Compound & Space group & System & Theory & Result \\
\hline
Pb$_{2}$Cs$_{2}$Br$_{3}$I$_{3}$ & Cmmm & -0.75% equibiaxial strain in (010) & SevenNet-0 (machine-learned potential) & volume per atom 47.4 Å³/atom \\
ZnHgCdSe$_{3}$ & P3m1 & - & DFT-r2SCAN & enthalpy of formation -0.58 eV per atom \\